Simulation summary

PET-OMat-S (machine-learned potential) gives FeSnPb2O6 (R-3) (R-3 order with 0% unlike pairs) (remark: doubtful: it includes the strain energy of another functional's geometry) a total energy with respect to the R3-ordered phase of -4.887 meV atom⁻¹.
MACE-MPA-0 (machine-learned potential) predicts that CuPS2 (R3m) (remark: without LO-TO splitting) has a highest Γ-point phonon frequency of 433 cm^-1.
LDA predicts that tetragonal VZrInAl (P4mm, #99) has a computed energy band gap of 0.00 eV.
r2SCAN predicts that tetragonal Pt5Pd2Zn (I4/mmm, #139) has a lattice parameter along the a axis of 3.900 Å, a c lattice constant of 15.73 Å, a density ρ of 17.40 g/cm3 and a mean NN distance of 2.742 Å.
r²SCAN+D3(BJ) predicts that rhombohedral Hf3VTe8 (R-3m, #166) has a spin polarization near the Fermi level of 50.99 %.
HSE06 gives rhombohedral Cd3Zn2Se3Te2 (R3m, #160) (at 4 GPa) a density of electronic states g(E) within roughly 0.2 eV on either side of the Fermi level of 0.126 states/eV per atom.
GLLB-SC predicts that titanite-type CaGe2O5 (C2/c) (at 12 GPa) has a harmonic mean of the directional hole effective masses of 2.730 m0.
EAM (force field) predicts that hexagonal CoNi5 (P-62m, #189) ((0001)-plane biaxial strain: +2%, cell clamped out of plane) has an E_strained − E_unstrained of 11.27 meV atom⁻¹ and a mean in-plane stress σ_∥ (positive = tensile) of 7.686 GPa.